{"compound": "Hg2SSe", "space_group": "P-4m2, no. 115", "method": "r²SCAN", "minimum optical phonon frequency ω_min at the Γ point (imaginary modes negative) [cm-1]": 15.09}
{"compound": "SrPbSn2O6", "space_group": "Imm2", "method": "MACE-MPA-0 (machine-learned potential)", "minimum optical phonon frequency ω_min at the Γ point (imaginary modes negative) [cm-1]": 48.11}
{"compound": "K2CdSiTe4", "space_group": "I-42m, no. 121", "method": "PBEsol", "minimum optical phonon frequency ω_min at the Γ point (imaginary modes negative) [cm-1]": 40.00}
{"compound": "Cs4BaSr3Bi4", "space_group": "I-42m, no. 121", "system": "ε_biax = +0.8% in the (001) plane", "method": "PBEsol", "minimum optical phonon frequency ω_min at the Γ point (imaginary modes negative) [cm-1]": 23.73}
{"compound": "Cu2Sn2AsBiSb2", "space_group": "C2, no. 5", "method": "r²SCAN", "minimum optical phonon frequency ω_min at the Γ point (imaginary modes negative) [cm-1]": 43.88}
{"compound": "2H-tungsten disulphide", "system": "sheared by +3.38% between the [11-20] and [0001] axes", "method": "rVV10", "minimum optical phonon frequency ω_min at the Γ point (imaginary modes negative) [cm-1]": 21.51}
{"compound": "In3AlPAs3", "space_group": "Pmm2, no. 25", "system": "2 GPa", "method": "PET-MAD-S 1.6 (machine-learned potential)", "minimum optical phonon frequency ω_min at the Γ point (imaginary modes negative) [cm-1]": 48.96}
{"compound": "reidite (ZrSiO4)", "space_group": "I41/a", "system": "+0.8% biaxial strain in the (001) plane", "method": "PET-OMAD-S+D3(BJ) (machine-learned potential)", "minimum optical phonon frequency ω_min at the Γ point (imaginary modes negative) [cm-1]": 196.8}
{"compound": "PbCl4", "space_group": "I-42m", "system": "at 6 GPa", "method": "PBEsol+D3(BJ)", "minimum optical phonon frequency ω_min at the Γ point (imaginary modes negative) [cm-1]": 51.54}
{"compound": "Sn4SSe3", "space_group": "Pmmm", "method": "PBEsol", "minimum optical phonon frequency ω_min at the Γ point (imaginary modes negative) [cm-1]": -71.45}
{"compound": "CdIn2SnN4", "space_group": "I-42m, no. 121", "method": "PBEsol+D3", "minimum optical phonon frequency ω_min at the Γ point (imaginary modes negative) [cm-1]": 100.2}
{"compound": "Sn2CGe", "space_group": "P63mc, no. 186", "system": "ε_biax = -3.6% in the (10-10) plane", "method": "r²SCAN", "minimum optical phonon frequency ω_min at the Γ point (imaginary modes negative) [cm-1]": 33.74}